Computed values

hybrid DFT (HSE06) predicts that the Va_Ge–S_Ge complex in diamond-cubic Ge (at the experimental lattice constants, +1 charge state, spin-1/2, near-Cs symmetry) (remark: probably depends on the cell's size; sensitive to the k-mesh) has an integrated spin density summed over all Ge sites of 0.99 electrons and an integrated spin density summed over all S sites of 0.01 electrons.

r2SCAN on HSE06 geometries predicts that the point defect Mn_i in zincblende SiGe (space group No. 216) (ordered alloy phase, nearly tetrahedral (~Td) spin-5/2 center, charge state +2) has an integrated spin density summed over all Ge sites of 0.56 electrons, an integrated spin density summed over all Mn sites of 3.98 electrons and an integrated spin density summed over all Si sites of 0.46 electrons.